With TM, we obtain for Pd4NbMo [Pmmm] a near-Fermi-level density of states (DOS, window half-width ≈ 0.2 eV) of 0.643 states/eV per atom.

Calculations on Pd4Zr3As4 [I-42m] (at the lattice parameters of Zr3Pd4Sb4) with rev-vdW-DF2 yield a calculated lowest direct band-gap energy E_dir of 0.663 eV.

Calculations on AlGa2N3 [C222_1] with r²SCAN yield a heat of formation of -0.97 eV per atom.

With r²SCAN, we obtain for Ir6Zn3Al2Ga [Immm] (+3.6% shear strain between [001] and [010]) a near-Fermi-level density of states (DOS, window half-width ≈ 0.4 eV) of 0.265 states/eV per atom, an E_strain of 7.319 meV/atom and a shear stress τ of 4.798 GPa.

Calculations on TiNbN [P31m] with TM yield a calculated energy gap of 0.00 eV.

Calculations on Pd2B [Pnnm] (-1% uniaxial strain along [001]) with r²SCAN yield a longest Pd bond length in the first coordination shell of 2.141 Å and an average lateral strain of 0.342 %.

With GGA-PBEsol, we obtain for WMn2Si [Fm-3m] a near-Fermi-level density of states (DOS, window half-width ≈ 0.2 eV) of 0.426 states/eV per atom, a mean magnitude of the group velocity on the Fermi surface of 2.278 10⁵ m/s, a polycrystalline shear modulus in the Voigt-Reuss-Hill approximation of 143.2 GPa, a Hill-averaged Young's modulus of 370.4 GPa, an elastic constant C11 of 490.4 GPa and an elastic constant C12 of 203.5 GPa.

Calculations on CuIrRuNb [Pmmm] with HSE yield a heat of formation of -0.28 eV per atom.

Calculations on Ta8AlGaGe2 [P422] with optB88-vdW (remark: doubtful: it includes the strain energy of another functional's geometry) yield a ΔE_mix vs. I422 Ta4AlGe and I422 Ta4GaGe of 0.183 meV/atom.

With LAK, we obtain for CdFrI3 [Pm-3m] a heat of formation of -1.28 eV per atom.

With WC, we obtain for Ti2Si [P-62m] a near-Fermi-level density of states (DOS, window half-width ≈ 0.2 eV) of 0.582 states/eV per atom.

With HISS, we obtain for AlAgSc [Amm2] an average volume per atom of 19.0 Å^3/atom.

With PET-OMAD-S+D3(BJ) (machine-learned potential), we obtain for ZrTi2Sr3O9 [P-3m1] an average volume per atom of 12.3 Å^3/atom.

With HSE, we obtain for Al4RhNi2Co [Pmmm] a lowest zone-center optical phonon frequency (negative if imaginary) of 143.1 cm-1.

With HSE12, we obtain for Al2Ga2ScN5 [R3m] a lowest zone-center optical phonon frequency (negative if imaginary) of 67.69 cm-1.

With PET-OMat-S (machine-learned potential), we obtain for AuPd2NbMg2 [I4/mmm] an average volume per atom of 16.6 Å^3/atom.